With r²SCAN, we obtain for MoPtB2 (Pnma) a density of states within about 0.4 eV of the Fermi level of 0.260 states/eV per atom.
With GGA-PBEsol, we obtain for InAl2Sb3 (Imm2) a shear modulus (Hill average) of 25.97 GPa, a Young's modulus (Hill average) of 66.40 GPa, a Poisson's ratio (Hill average) of 0.279, a Vickers hardness (empirical estimate) of 3.921 GPa and a longitudinal speed of sound in a polycrystal of 4.209 km/s.
With mBJ, we obtain for BiSF (P3m1) an onset of strong absorption (10 per μm) of 3.296 eV, a reflectance at 589 nm of 22.27 %, a refractive index at 589 nm of 2.787, an extinction coefficient at 589 nm of 0.003, a refractive index at 193 nm of 2.089 and an extinction coefficient at 193 nm of 2.442.
With PBEsol+DMFT, we obtain for Mn2Ge (P-62m) a largest lasting moment of a d shell in the paramagnet of 2.998 μB and a largest instantaneous moment of a d shell of 3.277 μB.
Calculations on GeO (I4/m) with HSE06@PBE yield a calculated smallest direct gap of 2.424 eV.
With HLE16, we obtain for CdBeZn2S4 (I-42m) a hole mass (harmonic mean over directions) of 0.795 m_e and a median energy of the optical transitions of 7.580 eV.
Calculations on Ti4CuAl (P4/mmm) with vdW-DF3-opt1 (remark: doubtful: it includes the strain energy of another functional's geometry) yield a formation energy of -0.2 eV/atom.
With GGA-PBEsol, we obtain for LaLiCu2Ni2 (P-3m1) (+1% (10-10) biaxial strain) a volume of 15 Å³/atom.